Computed values

Within GGA-PBE, S substituting for Se in MgSeO4 (Cmcm) (1 in 6) is found to have a lattice constant a of 5.456 Å, a lattice constant b of 8.285 Å, a lattice constant c of 6.677 Å, a mean distance from the doped site to its 4 nearest neighbours of 1.498 Å and a change in volume per atom of -1.470 %.
Within GGA-PBE, PbSnSTe (R3m) is found to have a lattice constant a of 4.388 Å, a lattice constant c of 21.63 Å, a density of 6.707 g/cm³, a mean distance to the nearest neighbour of 3.018 Å and a shortest distance between two atoms of 2.953 Å.
Te substituting for I in KI (Fm-3m) (1 in 16) was studied in GGA-PBE, where its lattice constant a equals 7.192 Å, its mean distance from the doped site to its 6 nearest neighbours equals 3.621 Å and its change in volume per atom equals 0.217 %.
Within GGA-PBE, Y substituting for Ba in BaSrIn$_{2}$O$_{5}$ (Cc, #9) (1/4 substitution) is found to have a lattice constant a of 17.44 Å, a lattice constant b of 6.135 Å, a lattice constant c of 5.969 Å, a mean distance from the doped site to its 8 nearest neighbours of 2.602 Å and a change in volume per atom of -0.522 %.